Simulation summary

According to GGA-PBEsol, Si diffusion along the coincidence interface of Ru(0001) with Si-terminated 3C-SiC(111) (matched at 4:3 surface cells, rotated by 30°, SiC strained by 1.4% and 1.4%) (remark: the same calculation in r2SCAN missed its lab check; an idealized interface) has an Em(Si_Ru–V_Ru) along [21̄1̄0] of 1.37 eV, an Em(Si_Ru–V_Ru) along [011̄0] of 1.37 eV, a Si interstitial(cy) migration barrier along [21̄1̄0] of 1.33 eV and a Si interstitial(cy) migration barrier along [011̄0] of 1.33 eV.